* Ta₄C₂Se₃S [Pm]: r2SCAN (remark: doubtful: it includes the strain energy of another functional's geometry) energy of mixing from Ta2CS2 and Ta2CSe2 in the R-3m structure 0.201 meV/atom
* Ta₄C₂SeS₃ [Pm]: OFR2 (remark: doubtful: it includes the strain energy of another functional's geometry) energy of mixing from Ta2CS2 and Ta2CSe2 in the R-3m structure 0.607 meV/atom